First-principles data

Ba2CuFeO5 in Pmmm, pair: Cu Fe / a learned potential, in random cells that it relaxed and DFT didn't / ordering energy ΔE_ord from a machine-learned interatomic potential, in cells optimised with that potential and not with DFT 50 meV per atom